Simulation summary

r²SCAN+rVV10 gives a neutral O vacancy (site 4 of 5) in Ba2OsHO6 (space group Cm) (30-atom cell) (remark: not the ground state) a net spin moment of the cell of 5 μB and a largest spin moment on one atom of 1.171 μB. DFT (r2SCAN) gives the (11-20) facet of hexagonal V4GaGeC2 (space group P-6m2) (7.3 Å slab) a computed band gap of 0.0 eV. hybrid DFT (HSE06) gives Ag_{Pb} in rhombohedral lead hafnate (PbHfO3) (space group R3c) (sublattice concentration 1/6) a substitution energy of 3.2 eV. DFT (PBEsol) predicts that the (001) surface of Pd2Ni (space group I4/mmm) (21.8 Å film) has a density of states within about 0.2 eV of the Fermi level of 1.491 states/eV per atom, a spin polarisation near the Fermi level of -69.02 % and a largest spin moment on one atom of 0.912 μB. WC predicts that the (010) surface of ZnWO4 (space group P21/c) (4.7 Å film) (remark: doubtful: it includes the strain energy of another functional's geometry) has a surface energy of 0.5 J/m². DFT (r2SCAN) predicts that Bi_{Ge} in hexagonal Hf3Ti2Ge3 (hafnium titanium germanide) (space group P6_3/mcm) (sublattice concentration 1/12) has a density of states within about 0.4 eV of the Fermi level of 0.543 states/eV per atom. vdW-DF3-opt2 predicts that the (110) facet of cubic HfNiGe (hafnium nickel germanide) (space group F-43m) (12.3 Å slab) (remark: doubtful: it includes the strain energy of another functional's geometry) has a surface energy of 2.4 J/m². DFT (r2SCAN) predicts that a sheet of AsP3 (space group Pm) (1 layer) (remark: doubtful) has an ionization potential of 6.0 eV. HISS gives the (100) facet of monoclinic intermetallic PtIn5 (space group P2_1/m) (12.5 Å slab) a computed band gap of 0.0 eV. N12 gives orthorhombic intermetallic SrRhAuGa2 (space group Cmme) a density of states within about 0.4 eV of the Fermi level of 0.401 states/eV per atom. MACE-MPA-0 (machine-learned potential) predicts that tetragonal LaRhAsO (space group P4/nmm) has a volume of 18 Å³ per atom. hybrid DFT (HSE06) gives hexagonal HfZr2B6 (hafnium zirconium boride) (space group P6/mmm) a density of states within about 0.4 eV of the Fermi level of 0.082 states/eV per atom.